1. Gd2W2O9 (P21/c): HSE06, on the structure from r2SCAN+U, of the electrons alone, at long wavelengths birefringence Δn 0.111, refraction index 2.111
2. TiGeO4 (I41md): r2SCAN, of the electrons alone, at long wavelengths birefringence Δn 0.137, refraction index 2.361
3. Os2Ge3 (P-4c2): r2SCAN, of the electrons alone, at long wavelengths birefringence Δn 0.133, refraction index 4.578
4. Cu2ZnSiTeS3 (Cm): r2SCAN, of the electrons alone, at long wavelengths birefringence Δn 0.132, refraction index 2.776
5. Li2ZnSiO4 (Pmn21): r2SCAN, of the electrons alone, at long wavelengths birefringence Δn 0.067, refraction index 1.692
6. CaMg2F6 (C2/m): r2SCAN, of the electrons alone, at long wavelengths birefringence Δn 0.019, refraction index 1.390; vs experimental value: CaMg2F6 (phase not stated): refractive index = 1.411 (at 589 nm, greatest principal value)
7. Al2TeS2 (I41md): r2SCAN, of the electrons alone, at long wavelengths birefringence Δn 0.051, refraction index 2.281
8. BaSb2O(BO3)2 (Pnma): r2SCAN, of the electrons alone, at long wavelengths birefringence Δn 0.140, refraction index 1.850
9. GeSb12O20 (I23): r2SCAN, of the electrons alone, at long wavelengths birefringence Δn 0.000, refraction index 2.384
10. ordered Mg0.25Zn0.75Te (I-42m): r2SCANh, of the electrons alone, at long wavelengths birefringence Δn 0.001, refraction index 2.577
11. Zn2GeO4 (Pnma): HSE06, of the electrons alone, at long wavelengths birefringence Δn 0.013, refraction index 1.751; vs experimental value: Zn2GeO4 (hexagonal, R-3): refractive index = 1.769 (at 589 nm, in the basal plane)
12. Ba2Co2AlF11 (P32): HSE06, on the structure from r2SCAN+U, of the electrons alone, at long wavelengths birefringence Δn 0.008, refraction index 1.511
13. α-Fe2O3 (R-3c): HSE06, on the structure from r2SCAN+U, of the electrons alone, at long wavelengths birefringence Δn 0.112, refraction index 2.469; vs experimental value: size of the birefringence = 0.28 (hematite, at 589 nm, uniaxial negative), refractive index = 3 (hematite)
14. TiSn2O4 (P42/mbc): r2SCAN0, of the electrons alone, at long wavelengths birefringence Δn 0.088, refraction index 2.363
15. rhombohedral DyOF: r2SCANh, of the electrons alone, at long wavelengths birefringence Δn 0.057, refraction index 1.774
16. Sc3GaO6 (R-3): r2SCANh, of the electrons alone, at long wavelengths birefringence Δn 0.016, refraction index 1.993
17. La4Zn3O9 (Pnma): r2SCAN0, of the electrons alone, at long wavelengths birefringence Δn 0.064, refraction index 2.014
18. BiSbTeSe2 (R3m): r2SCAN, of the electrons alone, at long wavelengths birefringence Δn 1.129, refraction index 4.581
19. SrZn2O3 (Cmc21): r2SCAN, of the electrons alone, at long wavelengths birefringence Δn 0.022, refraction index 1.943
20. Zn2SiS4 (I-42m): r2SCANh, of the electrons alone, at long wavelengths birefringence Δn 0.015, refraction index 2.218
21. ordered AlSb0.5As0.5 (I-42d): HSEsol, of the electrons alone, at long wavelengths birefringence Δn 0.001, refraction index 3.046
22. BaTa2O6 (Pbam): r2SCANh, of the electrons alone, at long wavelengths birefringence Δn 0.162, refraction index 2.074
23. rhodonite (MnSiO3) (P-1): HSE06, on the structure from r2SCAN+U, of the electrons alone, at long wavelengths birefringence Δn 0.014, refraction index 1.730; vs experimental value: size of the birefringence = 0.011 (rhodonite, single crystal, at 589 nm), refractive index = 1.733 (rhodonite, at 589 nm)
24. Sr2TmBiO6 (P21/c): r2SCANh, of the electrons alone, at long wavelengths birefringence Δn 0.009, refraction index 1.987
25. BaPbSi2O6 (Cmcm): r2SCAN, of the electrons alone, at long wavelengths birefringence Δn 0.075, refraction index 1.787
26. Al2Ge2O7 (C2/c): HSE06, of the electrons alone, at long wavelengths birefringence Δn 0.022, refraction index 1.691
27. BaGa2GeS6 (P1): r2SCANh, of the electrons alone, at long wavelengths birefringence Δn 0.063, refraction index 2.254
28. Mg2GaPN4 (Pmn21): r2SCAN, of the electrons alone, at long wavelengths birefringence Δn 0.122, refraction index 2.088
29. InGaS3 (P61): r2SCANh, of the electrons alone, at long wavelengths birefringence Δn 0.039, refraction index 2.281
30. MnInAlS4 (I-4): HSE06, on the structure from r2SCAN, of the electrons alone, at long wavelengths birefringence Δn 0.021, refraction index 2.208
31. Gd4Al4O11 (Pm): PBEsol, on the structure from r2SCAN+rVV10, of the electrons alone, at long wavelengths birefringence Δn 0.108, refraction index 2.692
32. pseudowollastonite (CaSiO3) (C2/c): r2SCAN, of the electrons alone, at long wavelengths birefringence Δn 0.041, refraction index 1.652; vs experimental value: CaSiO3 (wollastonite, P-1): size of the birefringence = 0.014 (single crystal, at 589 nm); CaSiO3 (β, wollastonite, P-1): refractive index = 1.61